r2SCAN meta-GGA run on Si dangling bond (backed by two Si and one Ge) with added F near the interface of HfO2/SiO2 on Si0.75Ge0.25(001) strained to Si, 0.5 Å into the Si0.75Ge0.25 from interface 1, its upper (001) face against SiO2 (remark: one site in one model; the site was built around H, so may be tight; a lower structure may be missing; not checked against measurements) finished: binding energy (positive if bound) relative to interstitial F 6.5 Å into the Si0.75Ge0.25 (Fermi level at the VBM of Si0.75Ge0.25) = 2.73 eV, binding energy (positive if bound) relative to interstitial F 6.5 Å into the Si0.75Ge0.25 (Fermi level at mid-gap of Si0.75Ge0.25) = 3.02 eV, binding energy (positive if bound) relative to interstitial F 6.5 Å into the Si0.75Ge0.25 (Fermi level at the CBM of Si0.75Ge0.25) = 2.73 eV